First-principles data

gas-phase reaction NH3 + cyclo[OSiH2OSiH2OSiH2] → NH2SiH2OSiH2OSiH2OH, second reactant: a molecular model of a siloxane ring of three Si; surface modeled: silica; ωB97X-D3(BJ); H–N distance in the product (broken bond): 1.93 Å; H–N Mayer bond order in the product (broken bond): 0.09; new H–O bond length in the product: 0.98 Å; Mayer bond order between the newly bonded H and O atoms in the product: 0.90; new Si–N bond length in the product: 1.74 Å; Mayer bond order between the newly bonded Si and N atoms in the product: 1.08
interstitial C inside the layer in free-standing monolayer 2H-WSe2; HSE06 (remark: the same atoms are lower as another defect; not checked against measurements); binding energy of the free neutral atom to the sheet (positive if bound): 3.87 eV
Sn placed in a single Ti vacancy 1.3 Å below the γ-TiAl(110) surface with Al termination, orientation given in four-atom-cell notation; r²SCAN+rVV10 on rescaled rev-vdW-DF2 geometries (remark: the same calculation in rev-vdW-DF2 missed its lab check on pure metals; the slab may have a lower magnetic state); formation energy of substitutional Sn on the Ti site (relative to bulk solid α-Sn and Ti): 0.11 eV; E_segr from a like site at 4.2 Å depth to this site (negative if exothermic): -0.78 eV
AlN (wurtzite), Be content 25% and Hf content 25% of cation sites, σ = 0, monodomain, single SQS configuration, Al24Be12Hf12N48; r²SCAN+rVV10 (remark: not checked against measurements); 33 component of the piezoelectric stress tensor e: 2.83 C/m2; 31 component of the piezoelectric stress tensor e: -0.40 C/m2; 15 component of the piezoelectric stress tensor e: -0.01 C/m2; clamped-film piezoelectric coefficient e31,f: -1.78 C/m2
clean Mo(110) surface, reaction [C4H9O3P]H* + MoCl5 → [C4H9O3P]MoCl4* + HCl at a full inhibitor layer of butylphosphonic acid (bound by BuPO3H2 → PC4H10O3* + ½ H2; 5.9 per nm²), less one molecule per cell,, 1.54 nm² surface unit cell; optB88-vdW//r²SCAN+rVV10 (remark: not checked against measurements; from a constrained structure, not a true saddle; the reference layer relaxed to a lower form); energy of the transition state with respect to the separated reactants: 0.66 eV
amorphous In-Zn mixed oxide with a molar In-to-Zn ratio of 2:1, O atom (bonded to 3 In and 1 Zn; to 4 In without the defect; 3.63 Å from the defect) at interstitial H (charge -1; as a hydroxyl; nearest metals Zn at 2.2 Å, In at 2.6 Å, Zn at 2.9 Å, In at 3.1 Å and In at 3.1 Å); LAK on r²SCAN geometries (remark: such values missed their lab check; a learned potential made the glass; the structure isn't a minimum in HSE06; it may ionize in a larger cell; metals trap two of the electrons, and in HSE06 such forms are almost never as stable as charge +1; includes a lasting rearrangement of the glass); ¹⁷O NMR quadrupolar coupling parameter C_Q: 2.09 MHz
GaN, vanadium-on-Ga substitution, each chemical potential set to the energy per atom of the pure element; HSE06 (remark: a hybrid suits this metal reservoir poorly; not checked against measurements); defect formation energy E^f for a mid-gap Fermi level: -0.79 eV; equilibrium charge state for a mid-gap Fermi level: 1 e; formation energy E_f of the defect with charge +2 for a Fermi level at the top of the valence band: -3.40 eV; formation energy E_f of the defect with charge +1 for a Fermi level at the top of the valence band: -2.40 eV; formation energy E_f of the defect with charge 0 for a Fermi level at the top of the valence band: -0.69 eV
an O vacancy with added NH near the interface of amorphous HfO2 on amorphous In3GaZn2O8, 0.5 Å into the amorphous In3GaZn2O8 from interface 1; HSE06 (remark: one site in one model; the passivant doesn't stay bonded at the defect); total spin moment in charge state +1: 1 μ_B; largest Hirshfeld atomic magnetic moment, on N, in charge state +1: 0.77 μ_B
the gas-phase protolysis Al(C2H5)3 + HCOOH → Al(C2H5)2(HCOO) + C2H6; PW6B95-D3(BJ)//ωB97X-D3(BJ); ΔH_rxn at 298 K: -227.4 kJ/mol
low-density non-crystalline InGaZnO4 (mass density 5.53 g/cm³), O atom (bonded to 1 In and 2 Ga; 2.92 Å from the defect) at an O vacancy holding one H (charge +1; as H on metal; the missing O was bonded to 3 In and 1 Ga; nearest metals Ga at 1.9 Å, In at 2.5 Å, In at 2.5 Å, In at 2.6 Å and Ga at 3.3 Å); HSE06 on r²SCAN geometries (remark: such values missed their lab check; a learned potential made the glass); ¹⁷O NMR quadrupolar coupling parameter C_Q: 4.69 MHz
zinc-blende GaP (space group F-43m), Ge on Ga's site, charge +1, no free-carrier scattering; r²SCAN + T-matrix and Boltzmann transport (remark: this method missed its lab check on dopants that give free carriers; the defect's scattering is probably a little low); critical defect concentration for a 10% drop in κ_L at room temperature: 1.4e+20 cm^-3
ClF3 adsorbed on the clean β-Ga2O3(010) surface, intact molecule, surface coverage 0.73 nm^-2; RPBE-D3//r²SCAN+rVV10 (remark: not checked against measurements; the surface is metastable, as it has a lower form; at best metastable, as a reacted form is lower in r2SCAN+rVV10); electronic adsorption energy ΔE_ads, exothermic negative: -0.75 eV
the gas-phase silylation Ti(N(CH3)2)2Cl2 + SiH4 → Ti(N(CH3)2)(SiH3)Cl2 + HN(CH3)2; ωB97M-V//ωB97X-D3(BJ) (remark: not checked against measurements); ΔH_rxn at 298 K: 110.3 kJ/mol; ΔG of reaction at 100 °C and 1 bar: 99.3 kJ/mol; ΔG of reaction at 200 °C and 1 bar: 96.3 kJ/mol; ΔG of reaction at 300 °C and 1 bar: 93.4 kJ/mol; ΔG of reaction at 400 °C and 1 bar: 90.5 kJ/mol
Pt(111)/wz-Al0.67Sc0.33N(0001)/Pt(111) heterostructure under short-circuit conditions, 8 cation planes thick, ordered alloy with zigzag chains of the rarer cation, fcc Pt strained to fit the film, abrupt single-domain model, with 1/3 N removed and 1/3 O added for each outermost cation at its top interface, polarized away from the top interface, planes counted from the interface that the polarization points away from; r²SCAN+rVV10 (remark: not checked against measurements); out-of-plane polar cation–anion displacement in cation layer 2: 0.52 Å; out-of-plane polar cation–anion displacement in cation layer 3: 0.52 Å; out-of-plane polar cation–anion displacement in cation layer 4: 0.51 Å; out-of-plane polar cation–anion displacement in cation layer 5: 0.51 Å; out-of-plane polar cation–anion displacement in cation layer 6: 0.51 Å; out-of-plane polar cation–anion displacement in cation layer 7: 0.51 Å
the reaction O2* → 2 O* on Ru(0001) precovered with 2.0 tmm per nm², 1.02 nm² cell, tmm: trimethylenemethane; harmonic transition-state theory on RPBE//rev-vdW-DF2 (remark: any barrier to entering the layer is left out; no saddle, as the path falls straight to the products); log10 of the probability of reaction per impinging gas molecule at 300 °C, provided the layer does not block it: 0.0
the gas-phase dissociation ScI2⁻ → ScI⁻ + I; ωB97M-V//ωB97X-D3(BJ) (remark: not checked against measurements; spin-contaminated); dissociation energy at 0 K: 4.02 eV